Computed values

Si(111), with one OH on each top Si atom, etch step (*Si)3Si(OH) + HF(g) → (*Si)3SiF + H2O(g) (HF replacing OH), 1.15 nm^2 surface supercell | transition-state theory on ωB97M-V//r2SCAN+rVV10 (remark: r2SCAN+rVV10 missed its lab check on barriers) | log10 of the pseudo-first-order rate constant in s⁻¹ per free site, from the gas at 1 Torr and 250 °C 0.3 | log10 of the pseudo-first-order rate constant in s⁻¹ per free site, from the gas at 1 Torr and 600 °C 0.9 | common logarithm of the elementary-step rate constant in s⁻¹ at 25 °C, referenced to the adsorbed state -1.1 | common logarithm of the elementary-step rate constant in s⁻¹ at 250 °C, referenced to the adsorbed state 4.7 | common logarithm of the elementary-step rate constant in s⁻¹ at 600 °C, referenced to the adsorbed state 7.7
monoclinic hafnia, As_Hf defect, charge -2, spin 1/2, about C1 symmetry, nucleus: O with 3 Hf at 2.04 to 2.14 Å, 3.31 Å from the atom with the most spin | r2SCAN on HSE06 geometries (remark: this charge is never the stable one; in a test radical the isotropic part was over 25% off the all-electron value) | isotropic hyperfine parameter a for ¹⁷O -15.1 MHz | ¹⁷O axial hyperfine parameter b with A∥ = a + 2b -3.38 MHz